DFT results

crystal; space group; system; functional; remark; result
Ti3MoSe4Te4; P3m1; Bi substitutional on Te (site 1 of 4), doped with 6.25% bismuth; rev-vdW-DF2; -; density of states within about 0.4 eV of the Fermi level 0.560 states/eV per atom
MgCu2; Fd-3m; -; AM05; -; density of states within about 0.4 eV of the Fermi level 0.372 states/eV per atom
CdFeO2; R-3m; neutral vacant Cd site, 28 atoms/cell; GGA-PBEsol; -; "density of states within about 0.4 eV of the Fermi level 0.484 states/eV per atom; spin polarisation near the Fermi level -94.22 %; net spin moment of the cell 30.28 μB; largest spin moment on one atom 3.814 μB"
ordered Ta1.5Nb1.5C2N; C2; -; BLYP; -; density of states within about 0.4 eV of the Fermi level 0.433 states/eV per atom
Si7C; P-43m; neutral H interstitial, 32 atoms/cell; GGA-PBE; doubtful; density of states within about 0.4 eV of the Fermi level 0.150 states/eV per atom
TaW2MoP4; Pmm2; -; r²SCAN; -; density of states within about 0.4 eV of the Fermi level 0.381 states/eV per atom
Zr3C2; R-3c; Hf substitutional on Zr, doped with 16.7% hafnium; LDA; -; density of states within about 0.4 eV of the Fermi level 0.593 states/eV per atom
WSiC2; P63mc; Bi substitutional on Si, sublattice concentration 1/8; GGA-PBE; -; density of states within about 0.4 eV of the Fermi level 0.383 states/eV per atom
MgCu2Sn; P63/mmc; -; GGA-PBEsol; -; density of states within about 0.4 eV of the Fermi level 0.262 states/eV per atom
NaAg2; Fd-3m; neutral O interstitial, 24 atoms/cell; PBE+D3(BJ); -; density of states within about 0.4 eV of the Fermi level 0.275 states/eV per atom
PtNiSi2; P4mm; Co substitutional on Pt, sublattice concentration 1/8; GGA-PBEsol; -; density of states within about 0.4 eV of the Fermi level 0.247 states/eV per atom
In6N5P; P3m1; -; rSCAN; -; density of states within about 0.4 eV of the Fermi level 0.057 states/eV per atom